At the HSE06 on r²SCAN geometries level, a Ga atom (bonded to 4 O at 1.84 to 1.90 Å) in InGaZnO4 (amorphous, low density, 4.75 g/cm³) (defect-free, quenched sample 5) (remark: such values missed their lab check; a learned potential made the glass) shows a C_Q(⁷¹Ga) of 23.4 MHz.